First-principles data

Formula	Space group	Method	Result
Zn3AuSc2	Fmmm, orthorhombic	DFT-r2SCAN	resistivity times mean free path along worst axis 19.6 ×10⁻¹⁶ Ω m²
Gd4Zr3O12	P-1	DFT-r2SCAN	largest spin moment within a sphere 6.84 μB
PaNaCsS3	P21/m, monoclinic	r2SCAN+rVV10	site moments (Pa) 0.90 μB
BaAs2O6	P63/mcm	DFT-r2SCAN	bulk modulus 119 GPa
TiRhPtAl	I-4m2	DFT-r2SCAN	states at Fermi level with spin-orbit coupling 0.22 per eV per atom; cohesive energy with spin-orbit coupling 5.72 eV/atom
VRh4CuGa2	P4/mmm	DFT-r2SCAN	mean Bader charge (V) 1.28 e; mean Bader charge (Rh) -0.65 e; mean Bader charge (Cu) 0.19 e; mean Bader charge (Ga) 0.56 e
OsCe3I3	P21/m, monoclinic	r2SCAN+rVV10	volume 34.9 Å³ per atom
K3Na3PuI8	R-3m	r2SCAN+U	energy of formation -1.56 eV per atom